Simulation summary

With LDA, we obtain for AlGa5Sb6 [Pm] (remark: doubtful: the gap is so narrow that the bands may be inverted) an effective mass of electrons of 0.02 m_e.
Calculations on Be2Na2RbCsF8 [P3] with GGA-PBEsol yield an effective mass of electrons of 0.58 m_e.
With GGA-PBEsol, we obtain for B4PN3 [P-43m] an effective mass of electrons of 0.35 m_e.
With PBE+rVV10L, we obtain for WSSe [R3m] an effective mass of electrons of 0.51 m_e.
With WC, we obtain for BaSrZrTiO6 [F-43m] an effective mass of electrons of 0.58 m_e.
Calculations on monoclinic AlGaO3 with GGA-PBEsol yield an effective mass of electrons of 0.31 m_e.
Calculations on Pb4Cs4BrCl11 [Pm] with GGA-PBEsol yield an effective mass of electrons of 0.76 m_e.
Calculations on SnNiBr6 [R3] with GGA-PBEsol yield an effective mass of electrons of 2.39 m_e.
With r²SCAN, we obtain for ordered In0.5Al1.5O3 [R3] an effective mass of electrons of 0.39 m_e.
Calculations on ordered Sc0.5In0.5N [R-3m] with r²SCAN yield an effective mass of electrons of 0.46 m_e.
Calculations on a two-dimensional crystal of PtSnS4 [P2/m] (3-layer stack) with PBE+D3(BJ) yield an effective mass of electrons of 0.65 m_e.
With LDA, we obtain for a two-dimensional crystal of 4H-GaSe (2-layer stack) an effective mass of electrons of 0.13 m_e.
With GGA-PBE, we obtain for MgCaH4 [P2_1/m] an effective mass of electrons of 0.79 m_e.
Calculations on Sb3GaSeS3Te2 [Cm] with rev-vdW-DF2 (remark: doubtful: the gap is so narrow that the bands may be inverted) yield an effective mass of electrons of 0.23 m_e.
Calculations on ZnCdGeO4 [Pmma] with mBJ yield an effective mass of electrons of 0.31 m_e.
Calculations on Ge2Bi2S5 [Cm] with GGA-PBEsol yield an effective mass of electrons of 0.20 m_e.